Computed values

crystal & space group & theory & remark & result \\
\hline
normal spinel dimagnesium titanate & - & PBE & doubtful & directionally averaged hole effective mass (harmonic mean) 1.777 m_0 \\
rhombohedral CdInAlO₄ & R3m, rhombohedral & LAK & - & calculated Eg (direct) 1.744 eV \\